Simulation summary

Crystal; Symmetry; Theory; Result
C12H14N2O5; P-1; r2SCAN+rVV10; "number of electrons in occupied 2p states per N atom 3.1; occupied N 2p band centre relative to the VBM -6.32 eV"
Sr2ErGaS5; Cmc21; r²SCAN; average volume per atom 24 Å^3/atom
Cs5V2Cl12; P-1; r2SCAN+U+rVV10; ΔH_f -1.8 eV/atom
Sr3Cu4Zn4; Immm; r²SCAN; "average Bader volume per Sr atom 19.9 Å^3; average Bader volume per Cu atom 22.3 Å^3; average Bader volume per Zn atom 21.4 Å^3"
Gd6FeBi2; P-62m; r2SCAN+rVV10; DOS at E_F with SOC 0.65 per eV per atom
BaEuI2F2; P4mm; r2SCAN+rVV10; "number of electrons in occupied 5p states per I atom 5.5; occupied I 5p band centre relative to the VBM -4.01 eV; number of electrons in occupied 2p states per F atom 5.6; occupied F 2p band centre relative to the VBM -7.01 eV"
SmNi2B2; C2/c; r²SCAN; "L* value 77; colour parameter a* -2; CIE b* 5; C*_ab 6"
SrAl7; Fm-3m; r²SCAN; "NN Al–Al separation 3.00 angstrom; minimum strontium–aluminum bond distance d_min 3.00 angstrom"
MgZrBi2; P4/mmm; r2SCAN+rVV10; "plasma frequency 5.22 eV; Fermi velocity v_F (rms) 7.40 ×10⁵ m/s; ρ_0λ product 14.4 ×10⁻¹⁶ Ω m²; minimum plasma energy ħω_p 4.95 eV; largest principal plasma frequency 5.72 eV; ρ × λ (best axis) 12.8 ×10⁻¹⁶ Ω m²"
Ti8MoSi2; C2/m; r²SCAN; "minimum titanium–silicon bond distance d_min 2.55 angstrom; minimum titanium–molybdenum bond distance d_min 2.57 angstrom"
HfZr2Ru5Si2; P4/mbm; r²SCAN; "reflectance (λ = 450 nm) 51 %; reflectance (λ = 550 nm) 53 %; reflectance (λ = 633 nm) 54 %; reflectance (λ = 650 nm) 54 %"
CaMg3Si3O10; P-1; r2SCAN shifted to the HSE06 gap; "refractive index at 589 nm at 21° to the c axis 1.67; index of refraction at 29° to the a-axis for a wavelength of 589 nm 1.67; real part of the refractive index at 589 nm with the electric field 47° off the b axis 1.68"